Calculated properties

Task: estimate the r2SCAN result for a neutral single vacancy in 2H-germanium (relative to the pure elements, supercell of 48 atoms) (remark: doubtful: it includes the strain energy of another functional's geometry).
Answer: defect formation enthalpy ΔH_f 2.77 eV
When Ge (Fd-3m) is measured, the vacancy formation energy is 2.01 eV.

Task: estimate the r2SCAN result for a neutral Sc-on-Y antisite defect (site 3 of 3) in trigonal yttrium scandium gallium nitride (Y3Sc2GaN6) [No. 156] (relative to the pure elements, supercell of 36 atoms) (remark: doubtful: it includes the strain energy of another functional's geometry).
Answer: defect formation enthalpy ΔH_f -0.53 eV

Task: estimate the MACE-MPA-0 (machine-learned potential) result for a neutral Cd-on-Zn antisite in CdZnTe2 [P3m1] (36-atom cell, from the pure elements).
Answer: defect formation enthalpy ΔH_f -0.07 eV

Task: estimate the MACE-MPA-0 (machine-learned potential) result for a neutral Se-on-Sn antisite defect in rhombohedral PbSnSSe [No. 160] (relative to the pure elements, supercell of 28 atoms).
Answer: defect formation enthalpy ΔH_f 1.75 eV

Task: estimate the LAK result for the neutral N vacancy (site 4 of 4) in monoclinic Ge3Si3N8 [No. 5] (relative to the pure elements, supercell of 28 atoms) (remark: doubtful: it includes the strain energy of another functional's geometry).
Answer: defect formation enthalpy ΔH_f 4.71 eV

Task: estimate the LDA result for a neutral Bi vacancy in NaBi [P4/mmm] (32-atom cell, Bi-rich) (remark: doubtful: it includes the strain energy of another functional's geometry).
Answer: defect formation enthalpy ΔH_f 0.96 eV

Task: estimate the SevenNet-0 (machine-learned potential) result for a neutral P self-interstitial in cubic AlB3P4 [No. 215] (relative to the pure elements, supercell of 32 atoms).
Answer: defect formation enthalpy ΔH_f 2.15 eV

Task: estimate the PBEsol result for the neutral Si vacancy (site 12 of 15) in trigonal GeSi15 [No. 156] (48-atom supercell, Ge-rich conditions) (remark: doubtful).
Answer: defect formation enthalpy ΔH_f 2.58 eV

Task: estimate the PET-OMat-S (machine-learned potential) result for a neutral Se-on-Pd antisite defect in monoclinic PtPdSe2S2 [No. 14] (relative to the pure elements, supercell of 24 atoms) (remark: doubtful: it includes the strain energy of another functional's geometry).
Answer: defect formation enthalpy ΔH_f 1.84 eV

Q: What does PBE give for a neutral Si-on-Ge antisite defect (site 2 of 2) in monoclinic Ge3SiO8 [No. 12] (relative to the pure elements, supercell of 36 atoms) (remark: doubtful: it includes the strain energy of another functional's geometry)?
A: The defect formation enthalpy ΔH_f is -2.97 eV.

Q: What does r2SCAN give for the neutral Pd vacancy in cubic PdHf2 intermetallic [No. 225] (24-atom supercell, Hf-rich conditions)?
A: The defect formation enthalpy ΔH_f is 2.87 eV.

Q: What does PBEsol give for a neutral Li vacancy in Li2MnF6 [P42/mnm] (36-atom cell, from the pure elements)?
A: The defect formation enthalpy ΔH_f is 6.11 eV.

Task: estimate the LDA result for a neutral S-on-Te antisite defect in a sheet of Y2Te2S (relative to the pure elements, supercell of 35 atoms) (remark: doubtful: it includes the strain energy of another functional's geometry).
Answer: defect formation enthalpy ΔH_f -1.35 eV

Task: estimate the PET-OMat-S (machine-learned potential) result for a neutral Ta self-interstitial in hexagonal tantalum carbide [No. 186] (32-atom supercell, Ta-rich conditions).
Answer: defect formation enthalpy ΔH_f 2.80 eV

Q: What does PBEsol give for a neutral C interstitial in fcc Ir [Fm-3m] (27-atom cell, from the pure elements)?
A: The defect formation enthalpy ΔH_f is 2.71 eV.

Task: estimate the LDA result for neutral interstitial H in trigonal Na3Cl2I [No. 164] (biaxially strained by +2.4% in the (0001) plane (ordered-cell indices), supercell of 24 atoms, chemical potentials of the pure elements) (remark: doubtful: it includes the strain energy of another functional's geometry).
Answer: defect formation enthalpy ΔH_f 2.00 eV